When the ligand transfer F* + SiFCl3 → Cl* + SiF2Cl2, which hands Cl to a top Zr atom (originally bonded to 6 F) on β-ZrF4(100) (1.54 nm² cell) is calculated with rev-vdW-DF2//r2SCAN+rVV10 (remark: r2SCAN+rVV10 missed its lab check on barriers), the activation energy from the adsorbed state is 0.97 eV, the transition-state energy vs. reactants at infinite separation is 0.48 eV, the barrier for the reverse step, starting from the adsorbed products is 0.82 eV and the overall barrier height with desorption, max(Ej − Ei) for state j after state i is 0.97 eV.

We ran r²SCAN on BaF2 (Fm-3m) (fluorite-type structure, in tension along [111], other stresses relaxed) and found that its true stress in tension at 1% strain is 0.69 GPa, its true stress in tension at 2.5% strain is 1.68 GPa, its true stress in tension at 5% strain is 3.20 GPa, its true stress in tension at 7.5% strain is 4.45 GPa, its true stress in tension at 10% strain is 5.39 GPa and its true stress in tension at 12.5% strain is 5.95 GPa.

When Zr-site Rh in monoclinic ZrO2 (#14) (charge -2, spin 1/2, about C1 symmetry, nucleus: Zr with 7 O at 1.98 to 2.27 Å, 3.26 Å from the atom with the most spin) is calculated with PBEsol on HSE06 geometries (remark: not checked against measurements; this charge is never the stable one), the quadrupole interaction constant eQV_zz/h for zirconium-91 is -34.8 MHz.

When B–Cl bond cleavage in adsorbed BCl on Rh(100), leaving B* and Cl* is calculated with r2SCAN+rVV10//rev-vdW-DF2 (remark: not checked against measurements), the reaction energy E_rxn, non-interacting separate adsorbates is -0.98 eV.

When C-site Ir in 4H-SiC (+1 charged defect on a quasi-cubic C site of the 4H lattice) is calculated with HSE06 (partly with r2SCAN force constants) + T-matrix (remark: not checked against measurements; the defect's scattering is probably a little low; a charged defect's resonance can depend on the cell's size; from a small supercell, whose images affect the defect strongly), the frequency of the lowest phonon-scattering resonance, sharp or broad, determined from scattering phase shifts is 1.9 THz.

We ran LDA on r2SCAN+rVV10 geometries on a freestanding (011)-oriented HfO2 thin film 8 cation layers thick, cut from the ferroelectric orthorhombic Pca2_1 phase (polar c axis, 1×2 supercell, 3 F⁻ adsorbed on the positive surface and as many O replaced by F on the negative surface per 74 Å² cell) (remark: not checked against measurements; includes the effect of the field from its faces' net charge; the bare film is only metastable; it may have no barrier to the lower form; only metastable) and found that its reaction energy per pair of surface charges added to the bare film, consuming HF and releasing H2O (negative = favorable) is -3.396 eV.

We ran r²SCAN on interstitial oxygen close to the interface between Al2O3 and Al0.25Ga0.75N(0001) (0.9 Å into the amorphous Al2O3 from interface 1, the Ga face, (0001), of Al0.25Ga0.75N against Al2O3, bonded to 3 Al at charge +1, bonded to 3 Al at charge -2) (remark: one site in one model; the defect moves or rebonds away from this site; its depth differs with its charge; the same calculation in HSE06 missed its lab check) and found that its U_eff (q = 0) is 0.98 eV.

We ran r2SCAN ΔSCF on r2SCAN+rVV10 geometries on an F atom (bonded to C; one of 6 alike) of intact adsorbed hexafluoroacetylacetone (enol) on TiN(111) with NH adsorbed at 100% of the lattice positions that the next N atoms would occupy (adsorbed at a surface density of 1.08 × 10¹⁴ per cm²) (remark: its lab check passed, but had no case like this; an idealized termination; a bond of the surface opens) and found that its F 1s core-level binding energy (CLBE, Fermi-level reference, aligned to one measured peak) is 688.21 eV.